Calculated properties

At the transition-state theory on rev-vdW-DF2//r²SCAN+rVV10 level, the reaction [C4H10O3P]H* + HfCl4 → [C4H10O3P]HfCl3* + HCl at a full inhibitor layer of butylphosphonic acid (bound by BuPO3H2 + OH* → PC4H10O3* + H2O; 3.3 per nm²) on a-HfO<sub>2</sub> with an OH site density of 6.7 sites/nm² (surface cell area 1.19 nm², p = 10 Pa) (remark: not checked against measurements; an unconfirmed saddle; one patch of a glass that a learned potential made; the separated products may be too high; with estimated vibrations) shows a log10 of the site-normalized net reaction rate in s⁻¹ at 150 °C, with competing channels neglected of 4.1, a log10 of the site-normalized net reaction rate in s⁻¹ at 250 °C, with competing channels neglected of 3.6 and a log10 of the site-normalized net reaction rate in s⁻¹ at 350 °C, with competing channels neglected of 3.0. At the transition-state theory on HSE06-D3(BJ)//r²SCAN+rVV10 level, the reaction O-H* + Ta(NtBu)(NMe2)3 → O-Ta(NtBu)(NMe2)2* + HNMe2 (Ta(NtBu)(NMe2)3 = (tert-butylimido)tris(dimethylamido)tantalum) at a full inhibitor layer of (dimethylamino)trimethylsilane (bound by SiMe3(NMe2) + H* → SiC3H9* + C2H7N; 0.7 per nm²) on SiOCH model surface of methylated a-SiO<sub>2</sub> (2.8 Si-CH<sub>3</sub>/nm², 1.4 OH/nm²) (surface cell area 1.45 nm², p = 10 Pa) (remark: not checked against measurements; one patch of a glass that a learned potential made; the slab may have a lower form; with estimated vibrations) shows a log10 of the site-normalized net reaction rate in s⁻¹ at 150 °C, with competing channels neglected of 1.1, a log10 of the site-normalized net reaction rate in s⁻¹ at 250 °C, with competing channels neglected of 0.3 and a log10 of the site-normalized net reaction rate in s⁻¹ at 350 °C, with competing channels neglected of -0.3.